Crystal & Space group & Functional & Enthalpy of formation [eV/atom] \\
\hline
KSr$_3$RuO$_6$ & R$\bar{3}$c & r2SCAN & -2.35 \\
Ti$_2$VO$_6$ & P4$_2$/mnm & r2SCAN+U & -3.00 \\
Nb$_3$Cr$_2$In & Pm & r2SCAN & 0.11 \\
MgFeAg$_2$ & Pmma & r2SCAN & -0.05 \\
NiBSb$_2$ & P2/m & r2SCAN+rVV10 & 0.01 \\
KSr$_2$Be$_2$(BC$_4$O$_{12}$)(CO$_3$)$_2$ & C2 & r2SCAN & -2.09 \\
Sr$_2$ZnCoO$_4$ & P6$_3$/mmc & r2SCAN+U & -2.04 \\
In$_4$As$_2$Se$_3$ & Imm2 & r2SCAN+rVV10 & -0.52 \\
LiCu$_2$NbS$_4$ & I$\bar{4}$ & r2SCAN & -0.88 \\
Mo2CoNiPt3 & P63/mmc & r2SCAN & -0.02 \\
Na$_2$Ni$_2$(SO$_4$)$_3$ & C2/c & r2SCAN+U & -1.69 \\
cubic Th3P4-type titanium(IV) nitride & - & r2SCAN & -1.48 \\